Task: estimate the PBEsol result for the band of the bend of OH bonded to Si (mixed with the Si-O stretch of OH bonded to Si; the 2nd highest in wavenumber of 3 such; 2 modes per cell) on amorphous SiO2 with 4.1 OH per nm² (1.5 nm² cell) (remark: such values missed their lab check in r2SCAN+rVV10; one small patch, and a learned potential made the glass).
Answer: ω_harm (intensity-weighted mean) 983 cm-1